Simulation summary

crystal, symmetry, system, theory, remark, result
Hf2TaPt9, P4/mmm, -, r2SCAN+SOC, -, average DOS within approximately ±0.4 eV of the Fermi level 0.555 states/eV per atom
Sc3PdCu8, P3m1, "Pd_Sc^{0} (next to 12 Cu and 4 Sc), 36-atom cell", N12, -, average DOS within approximately ±0.4 eV of the Fermi level 0.602 states/eV per atom
ZrCuSi2, P4/nmm, "Si_Cu^{0}, 32-atom cell", DFT-PBEsol, -, average DOS within approximately ±0.4 eV of the Fermi level 0.239 states/eV per atom
FeNi3S4, P-43m, -, DFT-r2SCAN, doubtful, average DOS within approximately ±0.4 eV of the Fermi level 0.623 states/eV per atom; near-E_F spin polarization 48.88 %; largest single-site spin moment (m_max) 2.288 Bohr magnetons
LiMgPtSb, F-43m, "Pt_Sb^{0}, 32-atom cell", DFT-HSE06, -, average DOS within approximately ±0.4 eV of the Fermi level 0.163 states/eV per atom
β1-Cu3Al, Fm-3m, "Cd_Al, 1 in 8", DFT-PBEsol, -, average DOS within approximately ±0.4 eV of the Fermi level 0.272 states/eV per atom
Co5Al6, C2/m, "Fe substituting for Co (14-fold site), 1 in 15", HISS, -, average DOS within approximately ±0.4 eV of the Fermi level 0.222 states/eV per atom
Rh3Pt5, C2, -, DFT-r2SCAN, -, average DOS within approximately ±0.4 eV of the Fermi level 1.532 states/eV per atom